First-principles data

With r2SCAN-D4//ωB97X-D3(BJ), we obtain for the gas-phase dissociative electron attachment e⁻ + GeMe3(OCH2CF3) → GeMe2(OCH2CF3) + CH3⁻ (remark: not checked against measurements) a thermochemical reaction threshold ΔE(0 K) of 3.27 eV.

Calculations on Sc on a lattice site (ScSi) in elemental silicon (charge 0, spin 1/2, about Cs symmetry, nucleus: Si with 4 Si at 2.35 to 2.36 Å, 7.17 Å from the atom with the most spin, mean of 2 alike) with HSE06 (remark: sensitive to the k-mesh; the isotropic part lacks core polarization) yield an isotropic HFCC of ²⁹Si of -3.51 MHz and an anisotropic part b of the silicon-29 hyperfine interaction (where A∥ = a + 2b) of -1.18 MHz.

Calculations on the gas-phase dissociative ionization e⁻ + BMe2(AsH3) → BMe2 + AsH3⁺ + 2 e⁻ with PBE0-D3(BJ)//ωB97X-D3(BJ) (remark: not checked against measurements; the neutral has a lower form) yield a thermochemical reaction threshold ΔE(0 K) of 10.32 eV.

Calculations on an isolated neutral C–Ca atom pair (lowest-lying state found, rV(r)/(Z_1Z_2) in atomic units) with scalar-relativistic r2SCAN (remark: not checked against measurements) yield a ratio of the interatomic potential to the unscreened nuclear Coulomb repulsion at 1.4 Å of 0.00190, a ratio of the interatomic potential to the unscreened nuclear Coulomb repulsion at 1.5 Å of 0.000874, a ratio of the interatomic potential to the unscreened nuclear Coulomb repulsion at 1.6 Å of 0.000128, a ratio of the interatomic potential to the unscreened nuclear Coulomb repulsion at 1.8 Å of -0.00148 and a ratio of the interatomic potential to the unscreened nuclear Coulomb repulsion at 2 Å of -0.00283.